Crystal  Space group  Case  Method  Result  experiment
NaAuHfF6  P-6  -  HSE06  theoretical E$_g$ 3.40 eV  -
TaReB  P$\bar{6}$2m  spin-paired calculation  PBE  bulk modulus B 312 GPa  -
LiCrMnGe  F$\bar{4}$3m  -  r2SCAN  mass density 5.52 g cm⁻³; cohesive energy per atom 3.26 eV per atom; N(E$_F$) 0.364 per eV per atom  -
ThC$_8$  Pmmm  -  r2SCAN+rVV10  mass density 6.19 g cm⁻³; decomposition energy (negative if stable) 160 meV/atom; cohesive energy per atom 7.53 eV per atom; N(E$_F$) 0.23 per eV per atom  -
TlPbVO$_4$  Ama2  -  r2SCAN  E$_f$ -1.92 eV per atom  -
Sc$_3$Ni$_4$Al$_2$Si$_2$  Immm  -  PBE  mass density 4.82 g cm⁻³; decomposition energy (negative if stable) 82 meV/atom; cohesive energy per atom 5.01 eV per atom; N(E$_F$) 0.58 per eV per atom  -
manganese dioxide (MnO$_2$)  P2/m  -  PBE  mass density 5.11 g cm⁻³; decomposition energy (negative if stable) 46 meV/atom; cohesive energy per atom 5.02 eV per atom  MnO2 (phase not stated): cohesive energy 4.4881 eV per atom (298 K); MnO2 (pyrolusite, P42/mnm): density 5 g/cm³ (specific gravity)
K$_3$CrS$_4$  Fmm2  -  r2SCAN  mass density 2.23 g cm⁻³; decomposition energy (negative if stable) 74 meV/atom; cohesive energy per atom 3.34 eV per atom; N(E$_F$) 0.56 per eV per atom  -
Rb$_2$Pb$_2$O$_5$  C2/m  -  r2SCAN+rVV10  magnetic moment per atom 0.00 μ_B/atom  -
bismuth trioxide (Bi$_2$O$_3$)  P2$_1$3  -  HSE06  theoretical E$_g$ 3.87 eV  Bi2O3 (α): band gap 2.85 eV (indirect)
MgZrAs2  R-3m  -  r2SCAN  cell volume per atom 20.8 Å³/atom  -
Zr$_3$ON$_3$Br  Cmcm  -  r2SCAN  magnetic moment per atom 0.00 μ_B/atom  -